r²SCAN gives CsCl-type LaIn a calculated band gap E_g of 0.0 eV.
r²SCAN predicts that the (101) surface of Na2GdCl5 (space group Pnma) has an IP of 7.4 eV.
r2SCAN+rVV10 gives K2Pt3SnSe6 (space group No. 166) a net spin moment of 0.0 μB/atom.
r2SCAN, against HSE06's band edges predicts that H_i in CaMg5P4 (space group No. 164) has a donor ionisation energy (E_C − E_D) of 0.84 eV, a deepest defect energy level (above the VBM or below the CBM, whichever is closer) of 0.84 eV, an acceptor ionisation energy (E_A − E_V) of 1.13 eV and a ΔE_form(H_i, q = +1) at the VBM of 0.64 eV.
r²SCAN predicts that FeCo4Al (space group No. 12) has a largest site-resolved magnetic moment of 2.99 μB, a saturation magnetic polarisation J_s of 1.65 T, an unsigned degree of spin polarisation at E_F of 60 % and an energy gain of the FM state over the most stable alternative spin configuration of 58 meV per magnetic atom.
DD-r2SCANH with spin-orbit coupling predicts that MgCd2ZnTe4 (space group No. 82) has an offset of the lowest direct gap above the band gap computed with DD-r²SCANH of 0.00 eV.
r²SCAN predicts that v_N^0 in zinc titanium nitride (space group No. 156) (N-rich) has an energy of formation of 1.7 eV.
r2SCAN+rVV10 predicts that a (10-1)-oriented surface of BiGe3Te6 (space group No. 11) (same orientation, cut at a different position) (remark: perhaps lowered by a distortion) has an E_surf of 0.3 J m-2.
DD-r2SCANH with spin-orbit coupling predicts that TlLuS2 (space group R-3m) has a calculated band gap E_g of 2.0 eV.
the study of a defect (r2SCAN, against HSE06's band edges) gives vanadium replacing gallium in Ga3AlN4 (space group No. 6) an E_f(defect) at E_F = (E_V + E_C)/2 for the most favorable chemical potentials of 1.14 eV.
r²SCAN gives TiMnSi2 (space group No. 55) a lowest formation energy of an A_B + B_A antisite defect pair of 1.77 eV.
GGA-PBEsol gives Fe5Pt3 (space group No. 65) a surface energy for the energetically favored orientation and termination of 2.03 J m-2.